Task: estimate the binary-encounter-Bethe (BEB) theory on G0W0 levels//ωB97X-D3(BJ) result for gaseous Si(NiPr2) (name: (diisopropylamido)silicon) (remark: not checked against measurements).
Answer: electron-impact TICS at 50 eV 23.1 Å², electron-impact TICS at 70 eV 23.9 Å², electron-impact TICS at 100 eV 22.9 Å², electron-impact TICS at 200 eV 17.7 Å², electron-impact TICS at 500 eV 10.2 Å² and electron-impact TICS at 1000 eV 6.13 Å²

Task: estimate the binary-encounter-Bethe (BEB) theory on G0W0 levels//ωB97X-D3(BJ) result for gaseous YBr2 (name: yttrium dibromide) (remark: not checked against measurements).
Answer: electron-impact TICS at 50 eV 14.1 Å², electron-impact TICS at 70 eV 14.0 Å², electron-impact TICS at 100 eV 12.9 Å², electron-impact TICS at 200 eV 9.53 Å², electron-impact TICS at 500 eV 5.30 Å² and electron-impact TICS at 1000 eV 3.14 Å²

Task: estimate the binary-encounter-Bethe (BEB) theory on G0W0 levels//ωB97X-D3(BJ) result for gaseous SnH2(NMe3) (name: dihydrido(trimethylamine)tin) (remark: not checked against measurements).
Answer: electron-impact TICS at 50 eV 16.9 Å², electron-impact TICS at 70 eV 17.2 Å², electron-impact TICS at 100 eV 16.2 Å², electron-impact TICS at 200 eV 12.3 Å², electron-impact TICS at 500 eV 6.99 Å² and electron-impact TICS at 1000 eV 4.18 Å²

Task: estimate the binary-encounter-Bethe (BEB) theory on G0W0 levels//ωB97X-D3(BJ) result for gaseous Ni(CNMe) (name: (methyl isocyanide)nickel) (remark: not checked against measurements).
Answer: electron-impact TICS at 50 eV 12.4 Å², electron-impact TICS at 70 eV 13.4 Å², electron-impact TICS at 100 eV 13.5 Å², electron-impact TICS at 200 eV 11.8 Å², electron-impact TICS at 500 eV 7.75 Å² and electron-impact TICS at 1000 eV 4.97 Å²

Task: estimate the binary-encounter-Bethe (BEB) theory on G0W0 levels//ωB97X-D3(BJ) result for gaseous Nb(OMe)2 (name: dimethoxoniobium) (remark: not checked against measurements).
Answer: electron-impact TICS at 50 eV 15.5 Å², electron-impact TICS at 70 eV 16.3 Å², electron-impact TICS at 100 eV 15.9 Å², electron-impact TICS at 200 eV 12.7 Å², electron-impact TICS at 500 eV 7.54 Å² and electron-impact TICS at 1000 eV 4.59 Å²

Task: estimate the binary-encounter-Bethe (BEB) theory on G0W0 levels//ωB97X-D3(BJ) result for gaseous Se(tBu)2 (name: bis(tert-butyl)selenium) (remark: not checked against measurements).
Answer: electron-impact TICS at 50 eV 27.6 Å², electron-impact TICS at 70 eV 28.7 Å², electron-impact TICS at 100 eV 27.4 Å², electron-impact TICS at 200 eV 21.2 Å², electron-impact TICS at 500 eV 12.2 Å² and electron-impact TICS at 1000 eV 7.31 Å²

Task: estimate the binary-encounter-Bethe (BEB) theory on Hartree-Fock orbitals with an ωB97M-V threshold result for gaseous LaH(iPr)2 (name: hydridodiisopropyllanthanum) (remark: not checked against measurements).
Answer: electron-impact TICS at 50 eV 22.5 Å², electron-impact TICS at 70 eV 23.3 Å², electron-impact TICS at 100 eV 22.3 Å², electron-impact TICS at 200 eV 17.3 Å², electron-impact TICS at 500 eV 9.93 Å² and electron-impact TICS at 1000 eV 5.97 Å²

Task: estimate the binary-encounter-Bethe (BEB) theory on G0W0 levels//ωB97X-D3(BJ) result for gaseous W(CO)4(CNMe) (name: tetracarbonyl(methyl isocyanide)tungsten) (remark: not checked against measurements).
Answer: electron-impact TICS at 50 eV 24.4 Å², electron-impact TICS at 70 eV 26.1 Å², electron-impact TICS at 100 eV 25.8 Å², electron-impact TICS at 200 eV 21.1 Å², electron-impact TICS at 500 eV 12.8 Å² and electron-impact TICS at 1000 eV 7.83 Å²

Task: estimate the binary-encounter-Bethe (BEB) theory on G0W0 levels//ωB97X-D3(BJ) result for gaseous IrH(PF3) (name: hydrido(trifluorophosphine)iridium) (remark: not checked against measurements).
Answer: electron-impact TICS at 50 eV 13.2 Å², electron-impact TICS at 70 eV 14.1 Å², electron-impact TICS at 100 eV 14.1 Å², electron-impact TICS at 200 eV 11.8 Å², electron-impact TICS at 500 eV 7.31 Å² and electron-impact TICS at 1000 eV 4.53 Å²

Q: What does binary-encounter-Bethe (BEB) theory on G0W0 levels//ωB97X-D3(BJ) give for gaseous InMe(SH) (name: methyl(sulfanyl)indium) (remark: not checked against measurements)?
A: The electron-impact TICS at 50 eV is 12.2 Å², the electron-impact TICS at 70 eV is 12.5 Å², the electron-impact TICS at 100 eV is 11.9 Å², the electron-impact TICS at 200 eV is 9.27 Å², the electron-impact TICS at 500 eV is 5.46 Å² and the electron-impact TICS at 1000 eV is 3.33 Å².

Q: What does binary-encounter-Bethe (BEB) theory on G0W0 levels//ωB97X-D3(BJ) give for gaseous BMe2(PH3) (name: dimethyl(phosphine)boron) (remark: not checked against measurements)?
A: The electron-impact TICS at 50 eV is 14.3 Å², the electron-impact TICS at 70 eV is 14.6 Å², the electron-impact TICS at 100 eV is 13.7 Å², the electron-impact TICS at 200 eV is 10.4 Å², the electron-impact TICS at 500 eV is 5.85 Å² and the electron-impact TICS at 1000 eV is 3.49 Å².

Task: estimate the binary-encounter-Bethe (BEB) theory on Hartree-Fock orbitals with an ωB97M-V threshold result for gaseous Fe(C6H6)(C4H6) (name: (benzene)(butadiene)iron) (remark: not checked against measurements; its ionization threshold is unsure).
Answer: electron-impact TICS at 50 eV 25.6 Å², electron-impact TICS at 70 eV 27.3 Å², electron-impact TICS at 100 eV 26.9 Å², electron-impact TICS at 200 eV 22.0 Å², electron-impact TICS at 500 eV 13.3 Å² and electron-impact TICS at 1000 eV 8.14 Å²

Task: estimate the binary-encounter-Bethe (BEB) theory on G0W0 levels//ωB97X-D3(BJ) result for gaseous ZnEt(NMe2) (name: (dimethylamido)(ethyl)zinc) (remark: not checked against measurements).
Answer: electron-impact TICS at 50 eV 16.6 Å², electron-impact TICS at 70 eV 17.8 Å², electron-impact TICS at 100 eV 17.5 Å², electron-impact TICS at 200 eV 14.4 Å², electron-impact TICS at 500 eV 8.86 Å² and electron-impact TICS at 1000 eV 5.52 Å²

Q: What does binary-encounter-Bethe (BEB) theory on G0W0 levels//ωB97X-D3(BJ) give for gaseous Rh(EtCp)(CO)2 (name: dicarbonyl(ethylcyclopentadienyl)rhodium) (remark: not checked against measurements)?
A: The electron-impact TICS at 50 eV is 28.0 Å², the electron-impact TICS at 70 eV is 29.8 Å², the electron-impact TICS at 100 eV is 29.4 Å², the electron-impact TICS at 200 eV is 23.8 Å², the electron-impact TICS at 500 eV is 14.2 Å² and the electron-impact TICS at 1000 eV is 8.69 Å².

Q: What does binary-encounter-Bethe (BEB) theory on G0W0 levels//ωB97X-D3(BJ) give for gaseous Ir(EtCp)(C2H4)2 (name: (ethylcyclopentadienyl)bis(ethylene)iridium) (remark: not checked against measurements)?
A: The electron-impact TICS at 50 eV is 36.9 Å², the electron-impact TICS at 70 eV is 38.4 Å², the electron-impact TICS at 100 eV is 36.9 Å², the electron-impact TICS at 200 eV is 28.8 Å², the electron-impact TICS at 500 eV is 16.7 Å² and the electron-impact TICS at 1000 eV is 10.1 Å².

Q: What does binary-encounter-Bethe (BEB) theory on G0W0 levels//ωB97X-D3(BJ) give for gaseous ZrCl(OH)2 (name: chlorodihydroxozirconium) (remark: not checked against measurements)?
A: The electron-impact TICS at 50 eV is 11.9 Å², the electron-impact TICS at 70 eV is 12.6 Å², the electron-impact TICS at 100 eV is 12.3 Å², the electron-impact TICS at 200 eV is 9.93 Å², the electron-impact TICS at 500 eV is 5.91 Å² and the electron-impact TICS at 1000 eV is 3.60 Å².